Within LDA, the (111) surface of L12 MnPd3 (space group Pm-3m) (11.1 Å film) is found to have an electron work function of 5.23 eV.

The (001) surface of CuIn$_2$Sb$_2$ (space group P2$_1$/c) (thickness t = 11.2 Å) was studied in PBEsol, where its surface energy γ equals 0.50 J/m2.

Co substituting for Ni in FePt2Ni (space group P4/mmm) (1 in 8) was studied in PBEsol, where its N(E) within ~0.4 eV of E$_F$ equals 0.931 states/eV per atom, its spin polarisation in the vicinity of the Fermi level equals -49.40 %, its cell spin magnetic moment equals 38.38 μB and its highest spin moment of any atom equals 3.166 μB.

Within PBEsol, aluminum incorporated on the molybdenum sublattice in Cs$_2$MoBr$_6$ (space group Fm$\bar{3}$m) (1/4 substitution) is found to have a N(E) within ~0.4 eV of E$_F$ of 0.351 states/eV per atom, a spin polarisation in the vicinity of the Fermi level of 92.77 %, a cell spin magnetic moment of 5 μB and a highest spin moment of any atom of 1.284 μB.

Manganese incorporated on the zinc sublattice (site 4 of 5) in CdZn$_5$O$_6$ (space group Pm) (1/10 substitution) was studied in r²SCAN, where its cell length a equals 5.672 angstrom, its b-axis length equals 3.275 angstrom, its cell length c equals 8.115 angstrom, its average bond length at the dopant site (4 nearest neighbors) equals 2.017 angstrom and its volume change per atom equals 0.867 %.

Within mBEEF, the (11-20) surface of SrRuOsO6 (space group P312) (5.3 Å film) is found to have a net magnetic moment μ of 0.00 Bohr magnetons per atom.

Boron incorporated on the phosphorus sublattice (9-fold site) in Mn$_3$Ru$_3$ZnP$_4$ (space group P$\bar{6}$m2) (1/12 substitution) was studied in r²SCAN, where its cell length a equals 7.142 angstrom, its cell length c equals 3.262 angstrom, its average bond length at the dopant site (9 nearest neighbors) equals 2.375 angstrom and its volume change per atom equals -1.856 %.

Within PBEsol, the (10$\bar{1}$0) surface of La$_3$RhPt$_2$Sn$_3$ (space group P$\bar{6}$2m) (thickness t = 6.6 Å) is found to have an electron work function of 2.80 eV.

Within LDA, Rb2Sn2O3 (space group R-3m) is found to have a calculated width of the largest electronic gap close to E$_F$ of 1.010 eV and a calculated HOMO-LUMO energy gap ΔE$_{HL}$ of 1.010 eV.

Within v2-sregTM, a sheet of PtTa2S4Se2 (space group C2/m) (2 layers) is found to have an electron work function of 5.27 eV.

Lead incorporated on the lithium sublattice (6-fold site) in Li$_2$MgCoF$_6$ (space group R3) (1/8 substitution) was studied in r²SCAN, where its cell spin magnetic moment equals 11 μB and its highest spin moment of any atom equals 2.558 μB.

The (10$\bar{1}$1) surface of MgIn$_6$Sn$_2$ (space group P$\bar{3}$m1) (thickness t = 8.2 Å) was studied in PBEsol, where its mean nearest-neighbor separation equals 3.057 angstrom, its slab thickness between the outermost nuclei equals 6.947 angstrom and its minimum interatomic distance equals 3.005 angstrom.

The (010) surface of TiAl$_2$ (space group Pmmn) (thickness t = 9.4 Å) was studied in PBEsol, where its calculated band gap equals 0.00 eV.

Within WC, the (10$\bar{1}$0) surface of NiAs-type PdTe (thickness t = 3.6 Å) is found to have a N(E) within ~0.2 eV of E$_F$ of 0.614 states/eV per atom.

The (10$\bar{1}$0) surface of KSrBi (space group P6$_3$/mmc) (thickness t = 10.2 Å) was studied in WC, where its electron work function equals 2.94 eV.

The (110) surface of K2PuCl6 (space group C2/m) (11.7 Å film) was studied in MACE-MPA-0 (machine-learned potential), where its surface energy γ equals 0.00 J/m2.

Within HSE06, the (100) surface of Ba$_2$SrAg (space group Pnma) (thickness t = 8.5 Å) is found to have a calculated band gap of 0.00 eV.

Within PBEsol+DMFT, CrCo$_8$ (space group I4/mmm) is found to have a largest long-lived d-shell local moment in the paramagnetic state of 0.578 μB, a maximum short-time (τ = 0) d-shell moment of 2.217 μB and a quasiparticle mass enhancement of 1.992.

Within PBEsol, the (100) surface of HfTaC$_2$ (space group P4/nmm) (thickness t = 4.8 Å) is found to have a mean nearest-neighbor separation of 2.183 angstrom, a slab thickness between the outermost nuclei of 3.255 angstrom and a minimum interatomic distance of 2.125 angstrom.

Within r²SCAN, the (101) surface of Ti5AlSb2 (space group I4/mcm) (11.5 Å film) is found to have a mean nearest-neighbor separation of 2.715 angstrom, a slab thickness between the outermost nuclei of 10.34 angstrom and a minimum interatomic distance of 2.630 angstrom.

Within r²SCAN+D3(BJ), Zr$_2$TiGeO$_8$ (space group Cmmm) is found to have a volume per atom of 11.3 Å³/atom.

The (010) surface of SrHOI (space group Pnma) (thickness t = 6.3 Å) was studied in HSE06, where its calculated band gap equals 4.20 eV.

Within optB88-vdW, the (100) surface of ordered ZrIn$_{0.5}$Al$_{0.5}$ (space group I4/mmm) (thickness t = 8.6 Å) is found to have an electron work function of 3.60 eV.

The (100) surface of Au3Ag7 (space group C2/m) (7.9 Å film) was studied in PET-OMAD-S (machine-learned potential), where its surface energy γ equals 1.23 J/m2.

The (010) surface of NaMn$_3$O$_6$ (space group C2/m) (thickness t = 8.4 Å) was studied in r²SCAN+rVV10 (remark: doubtful: it includes the strain energy of another functional's geometry), where its surface energy γ equals 1.11 J/m2.

Within HSE06, a neutral zirconium-on-hafnium antisite in Hf$_2$ZrW$_3$C$_6$ (space group C2/m) (supercell size: 24 atoms, reference: pure elements) (remark: doubtful: it includes the strain energy of another functional's geometry) is found to have an E$_{form}$ of 0.01 eV.

Within PBEsol, the (11$\bar{2}$0) surface of Hf$_2$GaC (space group R$\bar{3}$m) (thickness t = 4.9 Å) is found to have a N(E) within ~0.2 eV of E$_F$ of 0.690 states/eV per atom.

The (100) surface of Ti$_3$GaC (space group P4/mbm) (thickness t = 5.8 Å) was studied in HISS (remark: doubtful: it includes the strain energy of another functional's geometry), where its surface energy γ equals 2.42 J/m2.

Within LDA, a neutral I interstitial in Ca2AsI (space group R-3m) (28-atom cell) is found to have a cell spin magnetic moment of 1 μB and a highest spin moment of any atom of 0.272 μB.

A neutral Cu vacancy in Mg4Au3Cu (space group R-3m) (32-atom cell, from the pure elements) was studied in PBEsol, where its E$_{form}$ equals 0.00 eV.

A neutral chlorine-on-osmium antisite in OsTlCl$_6$ (space group R$\bar{3}$m) (32-atom host supercell) was studied in r²SCAN, where its calculated width of the largest electronic gap close to E$_F$ equals 0.969 eV and its calculated HOMO-LUMO energy gap ΔE$_{HL}$ equals 0.969 eV.

Within r²SCAN, Al substituting for Ni in MgNi2P2 (space group I4/mmm) (1 in 10) is found to have a cell length a of 3.822 angstrom, a cell length c of 9.160 angstrom, an average bond length at the dopant site (4 nearest neighbors) of 2.354 angstrom and a volume change per atom of 2.096 %.